Calculated properties

1. amorphous SiO2 surface bearing 4.1 OH groups per nm², reaction O-[C3H9Si]* + Hf(OtBu)4 → O-Hf(OtBu)3* + [C3H9Si]OtBu (Hf(OtBu)4 = tetrakis(tert-butoxo)hafnium) at a full inhibitor layer of (dimethylamino)trimethylsilane (bound by SiMe3(NMe2) + H* → SiC3H9* + C2H7N; 2.8 per nm²), less one molecule per cell,, 1.45 nm² cell, gas at 10 Pa: transition-state theory on r2SCAN+rVV10 (remark: not checked against measurements; one patch of a glass that a learned potential made; the slab has a lower form; with estimated vibrations) log₁₀ of the Arrhenius prefactor for the surface reaction starting from the adsorbed state, in s⁻¹, at 250 °C 10.7, log10 k_fwd (k_fwd in s⁻¹, adsorbed reactant) at 250 °C -17.5
2. amorphous HfO2 surface bearing 6.7 OH groups per nm², reaction O-H* + Hf(NMe2)4 → O-Hf(NMe2)3* + HNMe2 (Hf(NMe2)4 = tetrakis(dimethylamido)hafnium) at a full inhibitor layer of benzenethiol (bound by PhSH + OH* → C6H5S* + H2O; 4.2 per nm²), less one molecule per cell,, 1.19 nm² cell, gas at 10 Pa: transition-state theory on r2SCAN+rVV10 (remark: not checked against measurements; a surface atom is drawn up, over an unknown barrier; from a constrained structure, not a true saddle; one patch of a glass that a learned potential made; with estimated vibrations) log₁₀ of the Arrhenius prefactor for the surface reaction starting from the adsorbed state, in s⁻¹, at 250 °C 9.9, log10 k_fwd (k_fwd in s⁻¹, adsorbed reactant) at 250 °C -4.7
3. O-terminated TiN(111) with 1 ML O on the sites of the next N layer and H on 1/3 of the O atoms, reaction O-H* + Ru(EtCp)2 → O-Ru(EtCp)* + EtCpH (Ru(EtCp)2 = bis(ethylcyclopentadienyl)ruthenium) at a full inhibitor layer of trimethoxy(propyl)silane (bound by Si(nPr)(OMe)3 + H* → SiC5H13O2* + CH4O; 1.8 per nm²), less one molecule per cell,, 1.62 nm² cell, gas at 10 Pa: transition-state theory on r2SCAN+rVV10 (remark: not checked against measurements; a higher saddle may lie on the way; with estimated vibrations) log₁₀ of the Arrhenius prefactor for the surface reaction starting from the adsorbed state, in s⁻¹, at 250 °C 13.5
4. clean (0001) surface of ruthenium, reaction Hf(OtBu)4 → Hf(OtBu)3* + OtBu* (Hf(OtBu)4 = tetrakis(tert-butoxo)hafnium) at a full inhibitor layer of ethanol (bound by EtOH → C2H5O* + ½ H2; 5.7 per nm²), less one molecule per cell,, 1.57 nm² cell, gas at 10 Pa: transition-state theory on r2SCAN+rVV10 (remark: not checked against measurements; from a constrained structure, not a true saddle; the inhibitors move aside, over an unknown barrier; with estimated vibrations) log₁₀ of the Arrhenius prefactor for the surface reaction starting from the adsorbed state, in s⁻¹, at 250 °C 11.8, log10 k_fwd (k_fwd in s⁻¹, adsorbed reactant) at 250 °C -18.2
5. OH-covered Cu2O(100) (5.6 bridging OH per nm²), a model for native Cu oxide, reaction O-[C3H9Si]* + HfCl4 → O-HfCl3* + [C3H9Si]Cl at a full inhibitor layer of (dimethylamino)trimethylsilane (bound by SiMe3(NMe2) + H* → SiC3H9* + C2H7N; 2.8 per nm²), 1.43 nm² cell, gas at 10 Pa: transition-state theory on r2SCAN+rVV10 (remark: not checked against measurements; with estimated vibrations) log₁₀ of the Arrhenius prefactor for the surface reaction starting from the adsorbed state, in s⁻¹, at 250 °C 11.0, log10 k_fwd (k_fwd in s⁻¹, adsorbed reactant) at 250 °C -8.5
6. amorphous Al2O3 surface bearing 7.2 OH groups per nm², reaction Hf(OtBu)4 → Hf(OtBu)3* + OtBu* (Hf(OtBu)4 = tetrakis(tert-butoxo)hafnium), 2.22 nm² cell, gas at 10 Pa: transition-state theory on r2SCAN+rVV10 (remark: this method missed its lab check on sticking probabilities; includes a surface proton's move; one patch of a glass that a learned potential made; the saddle may be that of another motion; the slab has a lower form; with estimated vibrations) log₁₀ of the Arrhenius prefactor for the surface reaction starting from the adsorbed state, in s⁻¹, at 250 °C 14.5, log10 k_fwd (k_fwd in s⁻¹, adsorbed reactant) at 250 °C 5.9
7. clean (110) surface of tungsten, reaction PhCOOH → C7H5O2* + H* (by C-H scission; PhCOOH = benzoic acid), 1.13 nm² cell, gas at 10 Pa: transition-state theory on r2SCAN+rVV10 (remark: this method missed its lab check on sticking probabilities; with estimated vibrations) log₁₀ of the Arrhenius prefactor for the surface reaction starting from the adsorbed state, in s⁻¹, at 250 °C 13.1, log10 k_fwd (k_fwd in s⁻¹, adsorbed reactant) at 250 °C 4.6
8. Si(100)-(2×1):H with one H per dimer atom, reaction B2H6 → B2H5* + H* (opening one of the surface's Si-Si bonds), 1.18 nm² cell, gas at 10 Pa: transition-state theory on r2SCAN+rVV10 (remark: this method missed its lab check on sticking probabilities; a lower path may exist; with estimated vibrations) log₁₀ of the Arrhenius prefactor for the surface reaction starting from the adsorbed state, in s⁻¹, at 250 °C 12.5, log10 k_fwd (k_fwd in s⁻¹, adsorbed reactant) at 250 °C -15.3
9. amorphous MoO3 with 4.1 OH/nm² (model of the native oxide on Mo), reaction Ru(tmm)(CO)3 → Ru(tmm)(CO)2* + CO (Ru(tmm)(CO)3 = tricarbonyl(trimethylenemethane)ruthenium) at a full inhibitor layer of acetic acid (bound by AcOH + OH* → C2H3O2* + H2O; 4.1 per nm²), less one molecule per cell,, 1.46 nm² cell, gas at 10 Pa: transition-state theory on r2SCAN+rVV10 (remark: not checked against measurements; a structure isn't fully relaxed; from a constrained structure, not a true saddle; one patch of a glass that a learned potential made; the reference layer relaxed to a lower form; with estimated vibrations) log₁₀ of the Arrhenius prefactor for the surface reaction starting from the adsorbed state, in s⁻¹, at 250 °C 13.5, log10 k_fwd (k_fwd in s⁻¹, adsorbed reactant) at 250 °C -3.3
10. a-Si3N4 with 4.3 NH2/nm² and 4.3 NH/nm², reaction [C2H2N3]* + HfCp(NMe2)3 → NMe2* + [C2H2N3]Hf(C5H5)(NMe2)2 (HfCp(NMe2)3 = (cyclopentadienyl)tris(dimethylamido)hafnium) at a full inhibitor layer of 1,2,4-triazole (bound by triazole + NH2* → C2H2N3* + NH3; 3.4 per nm²), less one molecule per cell,, 1.16 nm² cell, gas at 10 Pa: transition-state theory on r2SCAN+rVV10 (remark: not checked against measurements; a lower path may exist; its edge-sharing tetrahedra may be unusually reactive; one patch of a glass that a learned potential made; the slab has a lower form; with estimated vibrations) log₁₀ of the Arrhenius prefactor for the surface reaction starting from the adsorbed state, in s⁻¹, at 250 °C 9.6, log10 k_fwd (k_fwd in s⁻¹, adsorbed reactant) at 250 °C -12.4
11. dimerized (100) face of Si0.5Ge0.5 (2×1 reconstruction, every dimer atom singly H-terminated), reaction Si-H* + SiH2Cl2 → Si-Cl* + SiH3Cl, 1.22 nm² cell, gas at 10 Pa: transition-state theory on r2SCAN+rVV10 (remark: this method missed its lab check on sticking probabilities; one random arrangement of the alloy; with estimated vibrations) log₁₀ of the Arrhenius prefactor for the surface reaction starting from the adsorbed state, in s⁻¹, at 250 °C 12.1, log10 k_fwd (k_fwd in s⁻¹, adsorbed reactant) at 250 °C -1.9
12. amorphous WO3 with 4.1 × 10¹⁴ OH/cm² (model of W native oxide), reaction O-[C5H13O2Si]* + Hf(NMe2)4 → O-Hf(NMe2)3* + [C5H13O2Si]NMe2 (Hf(NMe2)4 = tetrakis(dimethylamido)hafnium) at a full inhibitor layer of trimethoxy(propyl)silane (bound by Si(nPr)(OMe)3 + H* → SiC5H13O2* + CH4O; 2.0 per nm²), 1.46 nm² cell, gas at 10 Pa: transition-state theory on r2SCAN+rVV10 (remark: not checked against measurements; from a constrained structure, not a true saddle; its electronic state is in doubt; one patch of a glass that a learned potential made; with estimated vibrations) log₁₀ of the Arrhenius prefactor for the surface reaction starting from the adsorbed state, in s⁻¹, at 250 °C 13.1, log10 k_fwd (k_fwd in s⁻¹, adsorbed reactant) at 250 °C -8.1
13. clean (110) surface of molybdenum, reaction MoO2Cl2 → MoO2Cl2* (between the inhibitors) at a full inhibitor layer of pivalic acid (bound by tBuCOOH → C5H9O* + O* + ½ H2; 2.6 per nm²), 1.54 nm² cell, gas at 10 Pa: transition-state theory on r2SCAN+rVV10 (remark: not checked against measurements; from a constrained structure, not a true saddle; the inhibitors move aside, over an unknown barrier; the top may be a constrained point on the way into the layer; with estimated vibrations) log₁₀ of the Arrhenius prefactor for the surface reaction starting from the adsorbed state, in s⁻¹, at 400 °C 12.2, log10 k_fwd (k_fwd in s⁻¹, adsorbed reactant) at 400 °C 9.6
14. amorphous TiO2 surface bearing 4.1 OH groups per nm², reaction [C6H5N]H* + Hf(NMe2)4 → [C6H5N]Hf(NMe2)3* + HNMe2 (Hf(NMe2)4 = tetrakis(dimethylamido)hafnium) at a full inhibitor layer of aniline (bound by aniline + OH* → C6H6N* + H2O; 2.7 per nm²), less one molecule per cell,, 1.46 nm² cell, gas at 10 Pa: transition-state theory on r2SCAN+rVV10 (remark: not checked against measurements; one patch of a glass that a learned potential made; with estimated vibrations) log₁₀ of the Arrhenius prefactor for the surface reaction starting from the adsorbed state, in s⁻¹, at 250 °C 13.1, log10 k_fwd (k_fwd in s⁻¹, adsorbed reactant) at 250 °C -3.2
15. clean (111) surface of copper, reaction Hf(NMe2)4 → Hf(NMe2)3* + NMe2* (Hf(NMe2)4 = tetrakis(dimethylamido)hafnium) at a full inhibitor layer of ethanethiol (bound by EtSH → C2H5S* + ½ H2; 6.1 per nm²), less one molecule per cell,, 1.48 nm² cell, gas at 10 Pa: transition-state theory on r2SCAN+rVV10 (remark: not checked against measurements; from a constrained structure, not a true saddle; with estimated vibrations) log₁₀ of the Arrhenius prefactor for the surface reaction starting from the adsorbed state, in s⁻¹, at 250 °C 9.9, log10 k_fwd (k_fwd in s⁻¹, adsorbed reactant) at 250 °C -14.7
16. amorphous Ta2O5 surface bearing 4.7 OH groups per nm², reaction [C2H3O2]* + MoO2Cl2 → Cl* + [C2H3O2]MoO2Cl* at a full inhibitor layer of acetic acid (bound by AcOH + OH* → C2H3O2* + H2O; 3.9 per nm²), less one molecule per cell,, 1.27 nm² cell, gas at 10 Pa: transition-state theory on r2SCAN+rVV10 (remark: not checked against measurements; one patch of a glass that a learned potential made; the slab has a lower form; with estimated vibrations) log₁₀ of the Arrhenius prefactor for the surface reaction starting from the adsorbed state, in s⁻¹, at 400 °C 13.2, log10 k_fwd (k_fwd in s⁻¹, adsorbed reactant) at 400 °C 7.3
17. Co(0001), with a full layer of H in fcc hollows, reaction SiMe3(NMe2) → SiMe3* + NMe2* (with further changes of bonds; SiMe3(NMe2) = (dimethylamino)trimethylsilane), 0.84 nm² cell, gas at 10 Pa: transition-state theory on r2SCAN+rVV10 (remark: this method missed its lab check on sticking probabilities; another reaction may be faster; with estimated vibrations) log₁₀ of the Arrhenius prefactor for the surface reaction starting from the adsorbed state, in s⁻¹, at 250 °C 12.7, log10 k_fwd (k_fwd in s⁻¹, adsorbed reactant) at 250 °C -10.5
18. amorphous InGaZnO4 surface bearing 6.9 OH groups per nm², reaction HfCl4 → HfCl3* + Cl* at a full inhibitor layer of butanethiol (bound by BuSH + OH* → C4H9S* + H2O; 5.2 per nm²), 1.16 nm² cell, gas at 10 Pa: transition-state theory on r2SCAN+rVV10 (remark: not checked against measurements; a surface atom is drawn up, over an unknown barrier; from a constrained structure, not a true saddle; one patch of a glass that a learned potential made; the slab has a lower form; the top may be a constrained point on the way into the layer; with estimated vibrations) log₁₀ of the Arrhenius prefactor for the surface reaction starting from the adsorbed state, in s⁻¹, at 250 °C 13.5, log10 k_fwd (k_fwd in s⁻¹, adsorbed reactant) at 250 °C 2.9